Computed values

Formula & Space group & Case & Theory & Remark & Result \\
\hline
amorphous Al2O3 with 7.2 OH per nm² & - & inhibitor layer of methanesulfonic acid (bound by MeSO3H + OH* → CH3SO3* + H2O), 1.11 nm² cell, 0.9 molecules per nm² & r2SCAN+rVV10 & one patch of a glass that a learned potential made; the slab has a lower form & HOMO level of the slab relative to vacuum -6.41 eV; conduction band minimum of the slab relative to vacuum -1.79 eV \\
hexagonal Sc$_5$Sn$_3$ & P6$_3$/mcm, No. 193 & structure optimized with r2SCAN & DFT (r2SCAN) & - & Fermi velocity averaged over the Fermi surface 2.07 ×10⁵ m/s \\